{"formula": "Ru4CuNi", "sg": "P-3m1", "case": "1 + 1 superlattice", "xc": "PBEsol", "density of states within about 0.4 eV of the Fermi energy [states/eV per atom]": 1.169}
{"formula": "WMoSe2S2", "sg": "P-6m2", "case": "4 + 4 superlattice", "xc": "AM05", "remark": "doubtful: it includes the strain energy of another functional's geometry", "E_f [eV/atom]": -0.73}
{"formula": "Mg6SSe5", "sg": "Cm", "xc": "PET-MAD-S 1.6 (machine-learned potential)", "arithmetic mean of the Voigt and Reuss shear moduli [GPa]": 17.57, "VRH Young's modulus [GPa]": 47.08, "maximum zone-centre phonon frequency ω_max of the modelled cell [cm-1]": 350.9, "Poisson's ratio (Voigt–Reuss–Hill average)": 0.340, "polycrystalline longitudinal sound velocity [km s⁻¹]": 4.846, "transverse acoustic velocity v_T in polycrystalline form [km s⁻¹]": 2.389}
{"formula": "SnPbSeTe", "sg": "P4/mmm", "xc": "LDA", "calculated E_g [eV]": 0.00}